Computed values

* corundum-type indium sulfide, (0001) plane strained biaxially by +2.4%: r2SCAN calculated smallest direct gap 0.781 eV; vs measured: unstrained In2S3 (β, tetragonal, spinel type, I41/amd): smallest direct gap = 2.03 eV
* SnCO4 (Cc, #9), (001) plane strained biaxially by -1%: HSE06@PBE calculated smallest direct gap 4.325 eV
* InGa2Al3N6 (P3m1, #156), [0001] axis strained uniaxially by -1%: HSE06@PBE calculated smallest direct gap 2.421 eV
* PbB2GeO6 (R-3, #148): PBE calculated smallest direct gap 4.143 eV
* MgCdZn2O4 (Pm, #6), uniaxially strained by +3.6% along [010], zero transverse strain: HSE06@PBE calculated smallest direct gap 2.271 eV
* Al3InN4 (I4/mmm), -1.2% uniaxial strain along [001]: HSE06@PBE calculated smallest direct gap 4.513 eV
* In2GaP3 (P3m1): HSE06@PBE calculated smallest direct gap 1.073 eV
* strontium aluminum tantalate (Sr2AlTaO6) (P4/mmm, #123), under 4 GPa: HSE06@PBE calculated smallest direct gap 3.509 eV
* TiGe3O8 (C2/m, #12): PBEsol calculated smallest direct gap 1.844 eV
* GeAsSe, sheet, +2% uniaxial strain in its plane, at right angles to a shortest lattice vector, other dimensions held: GLLB-SC calculated smallest direct gap 2.870 eV
* GaAlB2N4 (Cm, #8), under biaxial strain of -3% in the (100) plane, other dimensions fixed: HSE06@PBE calculated smallest direct gap 5.573 eV
* CuPt-ordered Ga2PAs (R3m): PW91 calculated smallest direct gap 0.648 eV; vs measured: GaP0.5As0.5 (alloy, F-43m): smallest direct gap = 2.04 eV (polycrystal, 1e+17 carriers per cm³, 300 K, electroreflectance)
* In2GaAlN4 (I-4, #82), (001) plane strained biaxially by +1.5%: PBE0@PBE calculated smallest direct gap 2.507 eV
* SiC (P-6m2), started as P-6m2: HSE06 calculated smallest direct gap 2.664 eV; vs measured: SiC (cubic, F-43m): smallest direct gap = 6.0 eV (300 K)
* YInGa4Al2N8 (Pm, #6), [100] axis strained uniaxially by +2.4%: PBE0@PBE calculated smallest direct gap 3.216 eV
* InOBr (Pmmn), +3% uniaxial strain along [010]: LDA calculated smallest direct gap 1.854 eV